Simulation summary

r²SCAN+D3(BJ) predicts that Mg2PbZnTe4 in Pm (+1.5% uniaxial strain along [100]) has a computed lowest direct band-gap energy E_dir of 1.781 eV. HSE06 predicts that As4HfPt4Zr2 in I-42m has a computed lowest direct band-gap energy E_dir of 0.920 eV. revTPSS gives CsF6LiZr in P312 (under biaxial strain of -1.5% in the (0001) plane) a computed lowest direct band-gap energy E_dir of 7.305 eV. HSE06+D3 gives Pt2Se6Zr in C2/m (under biaxial strain of -1.2% in the (001) plane) a computed lowest direct band-gap energy E_dir of 1.197 eV and a hole conductivity effective mass (directional harmonic mean) of 0.461 m0. DD-r²SCANH predicts that ordered Cd0.75Zn0.25Se in P-43m (fixed Cd3ZnS4 cell) has a computed lowest direct band-gap energy E_dir of 2.337 eV. M06-2X predicts that BaCdTiSe4 in P21/m has a computed lowest direct band-gap energy E_dir of 4.979 eV. B3LYP gives C6H8Cl2N2Pd in P2/c a computed lowest direct band-gap energy E_dir of 3.354 eV. PBEsol gives ordered Mg0.5Cd0.25Zn0.25S in P3m1 (under biaxial strain of -1.2% in the (0001) plane) a computed lowest direct band-gap energy E_dir of 1.808 eV. LDA predicts that SrGa2P2 in P63/mmc (remark: doubtful: the gap is so narrow that the bands may be crossed or inverted) has a computed lowest direct band-gap energy E_dir of 0.292 eV. LDA predicts that CN2OSe2 in P212121 (under an applied pressure of 1 GPa) has a computed lowest direct band-gap energy E_dir of 1.446 eV. HSE06 gives LuTaO4 in Cmc21 (+2% uniaxial strain along [001]) a computed lowest direct band-gap energy E_dir of 5.334 eV. HLE17 gives Ge2MgO5Sn2 in Cm a computed lowest direct band-gap energy E_dir of 2.522 eV.